Relaxed structures from a DFT study of an As vacancy near the interface of pseudomorphic Al0.25Ga0.75As on GaAs(001)

They can include metastable forms and reference structures, such as a clean host or a free molecule. Learned potentials proposed many of the starting structures, and made any amorphous part.

A periodic cell (Al12As95Ga84, charge -3), relaxed in r2SCAN:
191
Lattice="11.3359 0 0 0 11.3359 0 0 0 34.0223" pbc="T T T"
As 1.424 1.407 0.687
As 7.091 1.407 0.69
As 4.261 4.247 0.688
As 9.929 4.246 0.69
As 1.422 7.075 0.691
As 7.09 7.075 0.688
As 4.262 9.915 0.69
As 9.93 9.913 0.687
Ga 0.006 2.829 2.109
Ga 5.673 2.83 2.11
Ga 2.839 5.663 2.11
Ga 8.507 5.663 2.11
Ga 0.005 8.497 2.11
Ga 5.673 8.497 2.11
Ga 2.84 11.332 2.11
Ga 8.508 11.33 2.109
As 4.248 1.421 3.534
As 9.916 1.42 3.533
As 1.413 4.255 3.534
As 7.081 4.255 3.534
As 4.248 7.089 3.534
As 9.915 7.088 3.534
As 1.413 9.923 3.534
As 7.081 9.923 3.534
Ga 5.661 0.007 4.959
Ga 11.329 0.007 4.957
Ga 2.828 2.841 4.957
Ga 8.496 2.84 4.958
Ga 5.662 5.675 4.958
Ga 11.33 5.675 4.959
Ga 2.827 8.509 4.958
Ga 8.495 8.508 4.957
As 1.402 1.434 6.374
As 7.07 1.432 6.377
As 4.236 4.267 6.376
As 9.904 4.266 6.377
As 1.401 7.101 6.378
As 7.07 7.1 6.376
As 4.235 9.935 6.378
As 9.903 9.935 6.374
Ga 2.813 0.02 7.806
Ga 8.484 0.017 7.807
Ga 5.65 2.853 7.807
Ga 11.319 2.852 7.807
Ga 2.817 5.686 7.807
Ga 8.483 5.686 7.807
Ga 5.65 8.519 7.807
Ga 11.316 8.523 7.806
As 4.223 1.445 9.219
As 9.893 1.443 9.219
As 1.392 4.277 9.219
As 7.058 4.278 9.22
As 4.224 7.112 9.22
As 9.891 7.113 9.219
As 7.059 9.944 9.219
As 1.384 9.952 9.219
Ga 2.799 8.536 10.648
Ga 5.636 0.027 10.652
Ga 11.301 0.034 10.666
Ga 2.805 2.864 10.659
Ga 8.474 2.862 10.653
Ga 5.638 5.697 10.659
Ga 11.309 5.7 10.652
Ga 8.472 8.53 10.659
As 1.38 1.46 12.072
As 7.047 1.452 12.056
As 4.212 4.291 12.069
As 9.884 4.289 12.056
As 1.378 7.13 12.057
As 7.045 7.124 12.069
As 4.206 9.957 12.057
As 9.876 9.956 12.072
Ga 2.79 0.035 13.51
Ga 8.442 0.035 13.513
Ga 5.629 2.865 13.5
Ga 11.301 2.893 13.513
Ga 2.792 5.722 13.505
Ga 8.471 5.707 13.5
Ga 5.614 8.544 13.505
Ga 11.3 8.546 13.51
As 4.202 1.464 14.908
As 9.88 1.456 14.888
As 1.365 4.34 14.919
As 7.043 4.293 14.896
As 4.196 7.14 14.924
As 9.872 7.133 14.907
As 1.382 9.954 14.917
As 6.995 9.971 14.918
Ga 11.289 0.047 16.347
Ga 2.778 2.896 16.329
Ga 8.465 2.871 16.325
Ga 5.623 5.712 16.339
Ga 8.439 8.557 16.328
Ga 5.555 0.027 16.4
Ga 11.309 5.78 16.4
Ga 2.786 8.55 16.408
As 1.397 1.466 17.709
As 7.038 1.459 17.723
As 4.201 4.311 17.745
As 9.877 4.298 17.723
As 7.024 7.134 17.745
As 9.869 9.938 17.707
As 1.323 7.234 17.862
As 4.102 10.012 17.862
Ga 8.511 0.062 19.13
Ga 11.275 2.825 19.13
Ga 5.638 2.873 19.157
Ga 8.463 5.698 19.157
Ga 2.787 5.751 19.183
Ga 5.585 8.549 19.183
Ga 0 8.82 19.422
Ga 2.518 11.334 19.423
As 4.26 1.423 20.524
As 1.419 4.224 20.543
As 9.913 7.076 20.523
As 7.112 9.918 20.543
As 10.09 1.246 20.56
As 7.086 4.249 20.559
As 4.127 7.21 20.639
Al 0.82 10.515 21.209
Ga 8.603 2.733 21.878
Al 0.01 5.664 21.936
Al 5.631 5.706 21.94
Al 5.673 11.327 21.937
Ga 2.84 2.774 21.98
Ga 8.562 8.497 21.979
Ga 2.562 8.776 22.007
As 1.396 1.183 23.161
As 10.154 9.941 23.16
As 7.148 1.372 23.337
As 9.965 4.188 23.336
As 4.282 4.223 23.364
As 1.453 7.021 23.394
As 7.113 7.054 23.364
As 4.317 9.883 23.394
Ga 0.085 2.684 24.634
Ga 8.653 11.252 24.634
Ga 2.874 0.007 24.71
Ga 5.724 2.793 24.742
Ga 8.543 5.613 24.742
Ga 11.329 8.463 24.71
Ga 2.858 5.611 24.78
Ga 5.726 8.478 24.78
As 4.295 1.389 26.188
As 9.971 1.366 26.151
As 1.437 4.151 26.16
As 7.121 4.216 26.192
As 9.948 7.042 26.188
As 4.283 7.054 26.198
As 1.451 9.886 26.154
As 7.186 9.899 26.16
Ga 2.872 2.793 27.591
Ga 8.552 2.785 27.564
Al 0.037 5.606 27.557
Al 5.698 5.639 27.592
Ga 2.854 8.483 27.575
Ga 8.544 8.465 27.591
Al 0.045 11.292 27.565
Al 5.731 11.3 27.557
As 1.444 1.376 29.023
As 7.12 1.384 29.016
As 4.28 4.226 29.028
As 9.953 4.217 29.016
As 1.439 7.043 29.006
As 7.111 7.056 29.028
As 4.294 9.898 29.006
As 9.961 9.892 29.023
Ga 0.03 2.802 30.428
Ga 5.699 2.805 30.426
Ga 2.857 5.646 30.429
Ga 8.531 5.637 30.426
Ga 0.031 8.467 30.425
Ga 5.691 8.48 30.429
Ga 2.869 11.305 30.425
Ga 8.535 11.307 30.427
As 4.273 1.398 31.868
As 9.94 1.397 31.871
As 1.435 4.232 31.868
As 7.106 4.231 31.869
As 4.268 7.069 31.87
As 9.939 7.064 31.868
As 1.442 9.895 31.867
As 7.104 9.902 31.868
Ga 2.852 2.818 33.28
Ga 8.52 2.817 33.283
Al 0.016 5.651 33.279
Al 5.684 5.652 33.276
Ga 2.851 8.486 33.286
Ga 8.518 8.485 33.28
Al 0.021 11.316 33.276
Al 5.686 11.32 33.279

A periodic cell (Al12As95Ga84, charge -2, net moment 1 μB), relaxed in r2SCAN:
191
Lattice="11.3359 0 0 0 11.3359 0 0 0 34.0223" pbc="T T T"
As 1.42 1.408 0.687
As 7.088 1.41 0.69
As 4.259 4.25 0.688
As 9.926 4.248 0.689
As 1.419 7.078 0.689
As 7.086 7.077 0.689
As 4.258 9.917 0.689
As 9.928 9.916 0.687
Ga 0.003 2.83 2.111
Ga 5.671 2.832 2.112
Ga 2.837 5.666 2.112
Ga 8.504 5.665 2.112
Ga 0.003 8.499 2.112
Ga 5.67 8.499 2.112
Ga 2.837 11.333 2.112
Ga 8.506 11.333 2.111
As 4.248 1.421 3.535
As 9.916 1.42 3.535
As 1.413 4.256 3.535
As 7.081 4.255 3.536
As 4.247 7.089 3.536
As 9.915 7.088 3.535
As 1.413 9.923 3.536
As 7.08 9.923 3.535
Ga 5.661 0.006 4.962
Ga 11.33 0.006 4.96
Ga 2.828 2.841 4.959
Ga 8.496 2.84 4.96
Ga 5.662 5.674 4.96
Ga 11.33 5.675 4.962
Ga 2.827 8.509 4.961
Ga 8.495 8.508 4.96
As 1.404 1.431 6.378
As 7.072 1.43 6.381
As 4.239 4.264 6.379
As 9.906 4.264 6.381
As 1.404 7.099 6.382
As 7.072 7.097 6.379
As 4.237 9.933 6.382
As 9.906 9.932 6.378
Ga 2.816 0.017 7.811
Ga 8.487 0.014 7.809
Ga 5.653 2.85 7.81
Ga 11.322 2.849 7.809
Ga 2.82 5.683 7.809
Ga 8.486 5.683 7.81
Ga 5.653 8.516 7.809
Ga 11.319 8.52 7.811
As 4.229 1.44 9.225
As 9.898 1.438 9.223
As 1.397 4.272 9.224
As 7.063 4.273 9.227
As 4.23 7.106 9.225
As 9.896 7.108 9.225
As 1.39 9.947 9.229
As 7.064 9.939 9.224
Ga 5.642 0.021 10.654
Ga 11.306 0.03 10.67
Ga 2.81 2.859 10.661
Ga 8.481 2.856 10.656
Ga 5.644 5.692 10.663
Ga 11.315 5.694 10.654
Ga 2.808 8.528 10.652
Ga 8.477 8.525 10.661
As 7.056 1.442 12.063
As 1.388 1.455 12.079
As 4.218 4.285 12.077
As 9.894 4.28 12.064
As 1.387 7.119 12.064
As 7.051 7.118 12.077
As 4.217 9.949 12.065
As 9.881 9.948 12.079
Ga 2.798 0.026 13.507
Ga 8.45 0.025 13.518
Ga 5.637 2.856 13.498
Ga 11.311 2.887 13.518
Ga 2.799 5.712 13.512
Ga 8.48 5.699 13.498
Ga 5.625 8.537 13.512
Ga 11.31 8.538 13.507
As 4.214 1.45 14.91
As 9.893 1.443 14.897
As 1.377 4.327 14.938
As 7.052 4.284 14.897
As 4.198 7.139 14.933
As 9.886 7.122 14.91
As 1.391 9.945 14.921
As 7.01 9.96 14.939
Ga 2.794 2.871 16.333
Ga 8.475 2.861 16.315
Ga 5.63 5.706 16.326
Ga 8.466 8.542 16.334
Ga 5.558 0.017 16.405
Ga 11.304 0.033 16.35
Ga 11.319 5.778 16.405
Ga 2.788 8.549 16.416
As 1.417 1.434 17.731
As 7.05 1.45 17.721
As 4.216 4.299 17.736
As 9.886 4.286 17.72
As 7.037 7.121 17.736
As 9.903 9.919 17.732
As 1.325 7.24 17.884
As 4.096 10.011 17.884
Ga 8.506 0.033 19.11
Ga 11.303 2.829 19.109
Ga 5.654 2.871 19.143
Ga 8.465 5.682 19.143
Ga 2.786 5.726 19.154
Ga 5.609 8.55 19.154
Ga 2.542 0.001 19.499
Ga 0 8.793 19.5
As 10.076 1.26 20.527
As 4.279 1.445 20.535
As 1.422 4.224 20.541
As 9.891 7.057 20.535
As 7.111 9.914 20.542
As 7.109 4.227 20.555
As 4.178 7.158 20.586
Al 0.587 10.751 21.241
Al 5.685 0.004 21.926
Ga 8.605 2.731 21.91
Al 5.657 5.679 21.943
Al 11.331 5.651 21.926
Ga 2.67 8.664 21.946
Ga 2.844 2.788 21.976
Ga 8.548 8.492 21.977
As 1.393 1.208 23.167
As 10.127 9.944 23.167
As 7.14 1.376 23.347
As 9.959 4.196 23.347
As 4.275 4.234 23.364
As 1.423 7.049 23.362
As 7.102 7.06 23.364
As 4.286 9.912 23.361
Ga 2.848 0.009 24.718
Ga 0.065 2.694 24.652
Ga 11.325 8.488 24.717
Ga 8.64 11.269 24.652
Ga 5.712 2.804 24.751
Ga 2.856 5.64 24.766
Ga 8.532 5.624 24.751
Ga 5.695 8.479 24.766
As 1.431 4.171 26.141
As 7.163 9.904 26.141
As 4.28 1.393 26.178
As 9.962 1.373 26.161
As 7.112 4.224 26.192
As 4.268 7.068 26.195
As 9.943 7.056 26.178
As 1.442 9.894 26.161
Ga 2.862 2.808 27.586
Ga 8.541 2.795 27.576
Al 0.029 5.616 27.555
Al 5.689 5.647 27.592
Ga 2.845 8.491 27.589
Ga 8.527 8.473 27.586
Al 0.035 11.301 27.577
Al 5.719 11.307 27.556
As 1.438 1.389 29.018
As 7.109 1.389 29.012
As 4.272 4.234 29.022
As 9.947 4.227 29.012
As 1.429 7.048 29.005
As 7.102 7.064 29.023
As 4.287 9.907 29.005
As 9.946 9.898 29.018
Ga 0.023 2.811 30.431
Ga 5.69 2.812 30.428
Ga 8.524 5.645 30.428
Ga 2.849 5.651 30.432
Ga 0.019 8.473 30.427
Ga 5.684 8.486 30.433
Ga 2.863 11.317 30.427
Ga 8.525 11.313 30.431
As 4.267 1.404 31.867
As 9.933 1.402 31.867
As 1.43 4.237 31.868
As 7.1 4.236 31.864
As 4.262 7.074 31.866
As 9.931 7.069 31.867
As 1.435 9.9 31.858
As 7.099 9.906 31.868
Ga 2.846 2.823 33.285
Ga 8.514 2.821 33.285
Al 0.011 5.655 33.282
Al 5.679 5.657 33.278
Ga 2.844 8.491 33.286
Ga 8.513 8.489 33.285
Al 0.015 11.321 33.276
Al 5.681 11.325 33.282

A periodic cell (Al12As95Ga84, charge -1), relaxed in r2SCAN:
191
Lattice="11.3359 0 0 0 11.3359 0 0 0 34.0223" pbc="T T T"
As 1.42 1.407 0.69
As 7.088 1.409 0.692
As 4.258 4.247 0.69
As 9.926 4.247 0.692
As 1.419 7.077 0.691
As 7.087 7.076 0.691
As 4.259 9.916 0.693
As 9.928 9.914 0.689
Ga 0.003 2.828 2.112
Ga 5.671 2.829 2.112
Ga 2.837 5.663 2.111
Ga 8.504 5.663 2.112
Ga 0.003 8.496 2.112
Ga 5.671 8.497 2.113
Ga 2.837 11.331 2.113
Ga 8.506 11.33 2.111
As 4.249 1.417 3.535
As 9.917 1.416 3.534
As 1.414 4.252 3.534
As 7.082 4.251 3.534
As 4.248 7.085 3.534
As 9.917 7.084 3.534
As 1.414 9.919 3.534
As 7.082 9.92 3.534
Ga 5.664 0.002 4.955
Ga 11.331 0.001 4.954
Ga 2.83 2.836 4.954
Ga 8.498 2.835 4.954
Ga 5.663 5.67 4.954
Ga 11.332 5.67 4.955
Ga 2.829 8.503 4.954
Ga 8.497 8.503 4.953
As 1.407 1.423 6.374
As 7.076 1.424 6.375
As 4.241 4.258 6.374
As 9.909 4.257 6.375
As 1.406 7.093 6.377
As 7.075 7.091 6.374
As 4.24 9.925 6.375
As 9.908 9.926 6.373
Ga 2.821 0.008 7.798
Ga 8.491 0.008 7.797
Ga 5.657 2.843 7.797
Ga 11.325 2.841 7.796
Ga 2.823 5.676 7.797
Ga 8.49 5.676 7.797
Ga 5.655 8.509 7.796
Ga 11.32 8.513 7.798
As 4.234 1.431 9.214
As 9.903 1.43 9.215
As 1.401 4.263 9.213
As 7.068 4.265 9.217
As 4.234 7.098 9.216
As 9.9 7.099 9.216
As 1.395 9.935 9.217
As 7.068 9.931 9.213
Ga 5.648 0.013 10.635
Ga 11.317 0.021 10.648
Ga 2.816 2.849 10.64
Ga 8.486 2.849 10.638
Ga 5.65 5.684 10.643
Ga 11.318 5.682 10.636
Ga 2.807 8.514 10.636
Ga 8.478 8.515 10.641
As 7.063 1.434 12.05
As 4.215 9.942 12.045
As 1.391 1.451 12.066
As 4.227 4.271 12.059
As 9.897 4.273 12.053
As 1.394 7.095 12.058
As 7.057 7.106 12.064
As 9.896 9.934 12.054
Ga 2.804 0.022 13.479
Ga 8.479 0.02 13.475
Ga 5.651 2.856 13.476
Ga 11.316 2.881 13.499
Ga 2.809 5.683 13.494
Ga 8.485 5.69 13.483
Ga 5.615 8.523 13.475
Ga 11.305 8.511 13.482
As 4.22 1.449 14.89
As 9.898 1.443 14.885
As 1.375 4.314 14.942
As 7.061 4.275 14.891
As 4.208 7.11 14.911
As 9.892 7.101 14.906
As 1.392 9.931 14.884
As 7.04 9.938 14.87
Ga 5.66 0.042 16.298
Ga 2.818 2.88 16.321
Ga 8.489 2.864 16.311
Ga 5.638 5.688 16.319
Ga 2.745 8.49 16.348
Ga 8.449 8.519 16.3
Ga 11.274 11.311 16.298
Ga 11.33 5.779 16.419
As 1.362 1.42 17.71
As 7.054 1.461 17.723
As 9.914 4.259 17.735
As 7.054 7.09 17.732
As 4.26 9.888 17.704
As 9.848 9.921 17.688
As 4.199 4.315 17.752
As 1.304 7.274 17.901
Ga 3.06 0.221 18.944
Ga 8.508 0.04 19.11
Ga 5.661 2.896 19.134
Ga 8.491 5.672 19.148
Ga 11.299 2.826 19.188
Ga 2.789 5.782 19.173
Ga 5.652 8.483 19.199
Ga 11.281 8.919 19.48
As 1.419 4.258 20.548
As 9.913 7.085 20.523
As 7.12 9.911 20.542
As 10.062 1.244 20.574
As 4.285 1.442 20.596
As 7.09 4.249 20.57
As 4.114 7.24 20.637
Al 0.365 10.658 21.547
Ga 8.594 2.757 21.928
Al 0.003 5.697 21.949
Al 5.602 5.706 21.939
Ga 2.573 8.943 21.938
Ga 2.766 2.795 21.999
Ga 8.507 8.44 21.976
Al 5.706 11.291 21.976
As 1.356 1.202 23.208
As 9.96 4.22 23.349
As 1.458 7.119 23.326
As 10.027 9.859 23.273
As 7.128 1.397 23.35
As 4.251 4.22 23.353
As 7.073 7.036 23.38
As 4.312 9.907 23.416
Ga 2.859 0.012 24.744
Ga 0.055 2.728 24.681
Ga 2.843 5.668 24.748
Ga 8.601 11.303 24.703
Ga 5.692 2.812 24.767
Ga 8.523 5.62 24.767
Ga 0.01 8.442 24.77
Ga 5.707 8.478 24.804
As 1.433 4.199 26.144
As 4.27 1.406 26.198
As 9.959 1.389 26.175
As 7.102 4.222 26.2
As 9.929 7.044 26.203
As 4.263 7.063 26.202
As 1.439 9.897 26.174
As 7.164 9.905 26.173
Ga 2.856 2.827 27.601
Ga 8.529 2.799 27.596
Al 0.024 5.616 27.578
Al 5.682 5.648 27.606
Ga 2.842 8.489 27.602
Ga 8.534 8.479 27.616
Al 0.032 11.305 27.591
Al 5.709 11.312 27.575
As 1.434 1.398 29.022
As 7.102 1.39 29.025
As 4.269 4.239 29.036
As 9.941 4.226 29.024
As 1.426 7.051 29.016
As 7.098 7.066 29.03
As 4.282 9.906 29.013
As 9.95 9.903 29.033
Ga 0.018 2.811 30.444
Ga 5.686 2.814 30.442
Ga 8.52 5.648 30.44
Ga 2.846 5.655 30.446
Ga 0.022 8.476 30.442
Ga 5.682 8.487 30.444
Ga 2.858 11.321 30.433
Ga 8.521 11.315 30.444
As 4.264 1.404 31.872
As 9.931 1.402 31.875
As 1.427 4.237 31.873
As 7.098 4.237 31.871
As 4.26 7.075 31.874
As 9.93 7.07 31.872
As 1.436 9.904 31.866
As 7.097 9.905 31.873
Ga 2.844 2.822 33.29
Ga 8.513 2.822 33.292
Al 0.009 5.655 33.287
Al 5.678 5.657 33.284
Ga 2.845 8.493 33.293
Ga 8.512 8.489 33.291
Al 0.014 11.321 33.282
Al 5.679 11.324 33.286

A periodic cell (Al12As95Ga84, charge -1), relaxed in r2SCAN:
191
Lattice="11.3359 0 0 0 11.3359 0 0 0 34.0223" pbc="T T T"
As 1.416 1.41 0.686
As 7.085 1.412 0.688
As 9.923 4.25 0.688
As 4.257 4.252 0.688
As 1.417 7.08 0.688
As 7.083 7.078 0.688
As 4.255 9.918 0.688
As 9.925 9.919 0.686
Ga 0.001 2.832 2.113
Ga 5.669 2.833 2.113
Ga 2.835 5.667 2.114
Ga 8.502 5.666 2.113
Ga 0.001 8.501 2.113
Ga 5.668 8.5 2.114
Ga 2.834 11.334 2.113
Ga 8.503 11.334 2.113
As 4.246 1.421 3.533
As 9.914 1.421 3.534
As 1.411 4.256 3.534
As 7.079 4.256 3.534
As 4.245 7.09 3.535
As 9.914 7.089 3.533
As 1.411 9.924 3.534
As 7.079 9.924 3.534
Ga 5.66 0.007 4.96
Ga 11.328 0.007 4.959
Ga 2.827 2.841 4.957
Ga 8.495 2.841 4.959
Ga 5.661 5.675 4.959
Ga 11.328 5.676 4.96
Ga 2.826 8.509 4.96
Ga 8.494 8.508 4.957
As 1.404 1.43 6.376
As 7.071 1.43 6.378
As 4.238 4.263 6.377
As 9.905 4.264 6.378
As 1.403 7.099 6.38
As 7.072 7.097 6.377
As 4.236 9.932 6.38
As 9.905 9.932 6.376
Ga 2.815 0.016 7.807
Ga 8.486 0.014 7.803
Ga 5.653 2.849 7.806
Ga 11.321 2.849 7.803
Ga 2.82 5.682 7.803
Ga 8.486 5.683 7.806
Ga 5.653 8.515 7.803
Ga 11.319 8.52 7.807
As 4.229 1.439 9.222
As 9.898 1.437 9.219
As 1.397 4.271 9.22
As 7.063 4.272 9.225
As 4.231 7.104 9.221
As 9.896 7.106 9.222
As 1.39 9.945 9.227
As 7.064 9.938 9.22
Ga 5.643 0.019 10.646
Ga 8.481 2.854 10.649
Ga 11.316 5.692 10.646
Ga 2.811 8.525 10.645
Ga 11.305 0.03 10.662
Ga 2.81 2.858 10.653
Ga 5.644 5.691 10.655
Ga 8.477 8.525 10.653
As 7.057 1.44 12.06
As 1.387 1.454 12.075
As 4.218 4.283 12.072
As 9.896 4.278 12.06
As 1.39 7.115 12.06
As 7.053 7.117 12.072
As 4.22 9.945 12.06
As 9.881 9.948 12.075
Ga 2.796 0.02 13.493
Ga 8.449 0.022 13.51
Ga 5.636 2.853 13.486
Ga 11.313 2.886 13.51
Ga 2.8 5.707 13.504
Ga 8.482 5.698 13.486
Ga 5.628 8.535 13.504
Ga 11.315 8.539 13.493
As 4.212 1.441 14.898
As 9.896 1.439 14.893
As 1.38 4.322 14.94
As 7.052 4.283 14.885
As 4.195 7.14 14.928
As 9.894 7.123 14.897
As 1.394 9.941 14.917
As 7.013 9.955 14.94
Ga 11.307 0.028 16.338
Ga 2.795 2.853 16.32
Ga 8.475 2.86 16.294
Ga 5.63 5.705 16.303
Ga 8.482 8.54 16.32
Ga 5.547 0.009 16.391
Ga 11.326 5.788 16.391
Ga 2.789 8.546 16.411
As 1.421 1.417 17.737
As 7.041 1.449 17.696
As 4.218 4.289 17.715
As 9.886 4.294 17.696
As 7.046 7.117 17.715
As 9.919 9.914 17.738
As 1.318 7.257 17.894
As 4.078 10.017 17.894
Ga 8.489 0.029 19.067
Ga 11.306 2.846 19.067
Ga 5.653 2.867 19.122
Ga 2.754 5.689 19.108
Ga 8.468 5.682 19.122
Ga 5.646 8.581 19.108
Ga 2.517 0.006 19.545
Ga 11.329 8.817 19.545
As 10.016 1.319 20.477
As 4.281 1.452 20.527
As 1.421 4.21 20.533
As 7.131 4.204 20.532
As 4.289 7.046 20.494
As 9.883 7.054 20.527
As 7.125 9.914 20.533
Al 0.399 10.936 21.244
Al 5.707 0.022 21.889
Ga 8.59 2.745 21.921
Al 11.313 5.629 21.889
Ga 2.851 2.789 21.971
Al 5.716 5.619 21.951
Ga 8.546 8.484 21.972
Ga 3.081 8.254 22.176
As 1.375 1.23 23.164
As 10.104 9.96 23.164
As 7.131 1.379 23.351
As 4.274 4.232 23.365
As 9.956 4.204 23.351
As 1.387 7.03 23.368
As 7.103 7.061 23.365
As 4.304 9.948 23.368
Ga 2.801 0.013 24.728
Ga 0.051 2.704 24.664
Ga 11.321 8.534 24.727
Ga 8.63 11.283 24.664
Ga 5.705 2.805 24.76
Ga 2.865 5.624 24.791
Ga 8.53 5.63 24.76
Ga 5.711 8.47 24.79
As 1.422 4.172 26.144
As 7.162 9.913 26.144
As 4.267 1.386 26.165
As 9.954 1.38 26.167
As 7.109 4.226 26.191
As 4.262 7.073 26.201
As 9.948 7.068 26.165
As 1.438 9.897 26.178
Ga 2.86 2.807 27.592
Ga 8.534 2.801 27.587
Al 0.025 5.627 27.561
Al 5.689 5.646 27.599
Ga 2.844 8.491 27.61
Ga 8.528 8.475 27.592
Al 0.024 11.311 27.591
Al 5.708 11.31 27.561
As 1.433 1.394 29.02
As 7.101 1.391 29.01
As 4.268 4.234 29.02
As 9.943 4.234 29.01
As 1.424 7.05 29.009
As 7.101 7.067 29.02
As 4.284 9.911 29.009
As 9.941 9.902 29.019
Ga 0.018 2.818 30.437
Ga 5.686 2.814 30.434
Ga 8.521 5.649 30.434
Ga 2.847 5.651 30.439
Ga 0.013 8.476 30.435
Ga 5.684 8.488 30.439
Ga 2.858 11.322 30.436
Ga 8.517 11.317 30.437
As 4.263 1.408 31.868
As 9.928 1.406 31.863
As 1.427 4.239 31.868
As 7.097 4.238 31.862
As 4.26 7.075 31.864
As 9.927 7.072 31.868
As 1.431 9.903 31.858
As 7.096 9.908 31.868
Ga 2.843 2.825 33.291
Ga 8.511 2.824 33.289
Al 0.008 5.658 33.285
Al 5.677 5.658 33.28
Ga 2.842 8.493 33.289
Ga 8.51 8.492 33.291
Al 0.011 11.324 33.277
Al 5.677 11.327 33.285

A periodic cell (Al12As95Ga84, charge -1), relaxed in r2SCAN:
191
Lattice="11.3359 0 0 0 11.3359 0 0 0 34.0223" pbc="T T T"
As 1.417 1.414 0.699
As 7.082 1.414 0.698
As 4.254 4.252 0.698
As 9.922 4.255 0.698
As 1.413 7.082 0.699
As 7.084 7.083 0.698
As 4.254 9.923 0.699
As 9.922 9.92 0.699
Ga 2.835 0.001 2.119
Ga 8.501 -0.001 2.117
Ga 0.001 2.835 2.117
Ga 5.668 2.833 2.119
Ga 2.834 5.667 2.117
Ga 8.502 5.668 2.119
Ga -0.001 8.501 2.119
Ga 5.669 8.502 2.117
As 4.251 1.417 3.539
As 9.918 1.417 3.535
As 1.416 4.252 3.538
As 7.084 4.252 3.537
As 4.252 7.084 3.535
As 9.919 7.085 3.539
As 1.416 9.92 3.537
As 7.084 9.92 3.538
Ga 5.667 0 4.958
Ga 11.334 0.001 4.954
Ga 2.833 2.835 4.957
Ga 8.501 2.834 4.955
Ga 0 5.668 4.958
Ga 5.667 5.669 4.955
Ga 2.834 8.502 4.954
Ga 8.501 8.503 4.957
As 1.414 1.417 6.373
As 7.085 1.418 6.373
As 4.25 4.253 6.373
As 9.917 4.251 6.373
As 1.417 7.087 6.373
As 7.083 7.086 6.373
As 4.248 9.918 6.373
As 9.918 9.922 6.373
Ga 8.501 0.002 7.795
Ga 5.666 2.835 7.793
Ga 11.334 2.834 7.795
Ga 2.833 5.67 7.795
Ga 8.5 5.669 7.793
Ga 0.001 8.506 7.793
Ga 5.666 8.502 7.795
Ga 2.829 11.334 7.793
As 4.245 1.416 9.203
As 9.917 1.418 9.213
As 1.415 4.253 9.208
As 7.083 4.253 9.21
As 4.248 7.087 9.213
As 9.92 7.09 9.203
As 1.414 9.921 9.216
As 7.083 9.92 9.208
Ga 5.66 0.001 10.626
Ga 11.332 0.003 10.642
Ga 2.831 2.831 10.628
Ga 8.499 2.836 10.634
Ga 5.666 5.669 10.634
Ga 11.334 5.676 10.627
Ga 2.832 8.503 10.64
Ga 8.504 8.505 10.628
As 7.071 1.419 12.038
As 4.248 4.243 12.04
As 9.916 4.264 12.038
As 7.092 7.087 12.04
As 1.415 1.424 12.052
As 1.412 7.084 12.051
As 4.251 9.923 12.05
As 9.911 9.92 12.052
Ga 2.83 0.002 13.479
Ga 8.477 0.002 13.464
Ga 5.664 2.834 13.475
Ga 11.333 2.857 13.464
Ga 2.831 5.653 13.465
Ga 8.501 5.671 13.475
Ga 5.681 8.504 13.465
Ga 11.333 8.505 13.479
As 9.879 1.455 14.843
As 4.281 7.054 14.849
As 4.251 1.423 14.893
As 1.413 4.257 14.9
As 7.082 4.253 14.888
As 9.912 7.085 14.893
As 1.414 9.921 14.883
As 7.077 9.922 14.9
Ga 11.287 0.048 16.241
Ga 5.654 0.006 16.335
Ga 2.837 2.836 16.329
Ga 8.488 2.847 16.329
Ga 5.676 5.658 16.329
Ga 11.329 5.68 16.333
Ga 2.873 8.463 16.252
Ga 8.498 8.498 16.328
As 1.377 1.405 17.679
As 7.086 1.413 17.749
As 9.922 4.249 17.748
As 1.45 7.107 17.697
As 7.072 7.093 17.75
As 4.226 9.886 17.699
As 9.93 9.958 17.678
As 4.243 4.262 17.75
Ga 0.407 8.931 19.03
Ga 2.393 10.919 19.031
Ga 0.002 2.795 19.156
Ga 5.594 2.764 19.167
Ga 2.849 5.727 19.173
Ga 8.571 5.742 19.165
Ga 5.609 8.488 19.173
Ga 8.542 11.334 19.156
As 4.059 1.227 20.447
As 10.108 7.276 20.448
As 1.421 4.252 20.543
As 7.085 4.252 20.54
As 7.084 9.916 20.543
As 10.087 1.25 20.612
As 4.059 7.277 20.649
Ga 2.841 2.775 21.916
Ga 8.559 2.777 21.943
Al 0.009 5.733 21.916
Al 5.601 5.736 21.919
Ga 8.561 8.498 21.916
Al 5.603 11.329 21.916
Ga 2.37 8.968 22.038
Al 0.337 11.002 22.004
As 7.068 1.399 23.329
As 4.251 4.239 23.33
As 9.938 4.269 23.328
As 7.098 7.086 23.329
As 1.437 1.389 23.382
As 1.409 7.099 23.39
As 4.238 9.928 23.39
As 9.949 9.9 23.382
Ga 2.882 0.028 24.822
Ga 8.504 0.002 24.754
Ga -0.001 2.833 24.754
Ga 5.679 2.84 24.756
Ga 2.842 5.663 24.758
Ga 8.497 5.658 24.756
Ga 5.675 8.495 24.758
Ga 11.308 8.455 24.822
As 4.279 1.447 26.235
As 9.916 1.421 26.189
As 1.422 4.246 26.194
As 7.089 4.248 26.196
As 4.26 7.077 26.193
As 9.89 7.057 26.235
As 1.421 9.916 26.202
As 7.092 9.915 26.193
Ga 2.836 2.845 27.629
Ga 8.505 2.832 27.615
Al 0.003 5.653 27.616
Al 5.671 5.666 27.609
Ga 2.837 8.5 27.609
Ga 8.491 8.501 27.63
Al 0.003 11.334 27.602
Al 5.684 11.334 27.615
As 1.413 1.413 29.038
As 7.091 1.413 29.046
As 9.924 4.246 29.046
As 4.258 4.261 29.048
As 1.418 7.077 29.036
As 7.076 7.079 29.048
As 4.26 9.919 29.035
As 9.924 9.924 29.038
Ga 0.002 2.828 30.461
Ga 5.671 2.833 30.457
Ga 2.836 5.672 30.461
Ga 8.504 5.666 30.457
Ga 0.004 8.501 30.451
Ga 5.665 8.501 30.461
Ga 2.836 11.332 30.45
Ga 8.509 11.335 30.461
As 4.251 1.415 31.88
As 9.922 1.415 31.89
As 1.419 4.25 31.883
As 7.087 4.249 31.885
As 4.249 7.087 31.89
As 9.921 7.086 31.88
As 1.42 9.917 31.882
As 7.087 9.918 31.883
Al 5.668 -0.001 33.294
Ga 2.835 2.832 33.3
Ga 8.503 2.833 33.304
Al 0.001 5.668 33.294
Al 5.669 5.667 33.297
Ga 2.833 8.503 33.305
Ga 8.504 8.501 33.3
Al 0.004 11.333 33.297
